Computed values

Formula & Symmetry & Case & Theory & Volume per atom [Å^3/atom] \\
\hline
orthorhombic LiFeNbO$_4$ & Imma & ε_[100] = +2.4%, uniaxial & PET-OMat-S (machine-learned potential) & 12.2 \\
orthorhombic ordered In$_{0.75}$Ga$_{0.25}$ & Cmmm & P = 2 GPa & DFT (LDA) & 22.3 \\